DFT results

Within TASK, Sn on In's site with added H near the interface of amorphous HfO2 on amorphous In3GaZn2O8 (1.5 Å into the amorphous In3GaZn2O8 from interface 1) (remark: one site in one model; shallow levels aren't counted) is found to have a thermodynamically stable charge state with EF at the valence band maximum of amorphous In3GaZn2O8 of 2 e and a stable charge state at the CBM of amorphous In3GaZn2O8 of 0.00 e.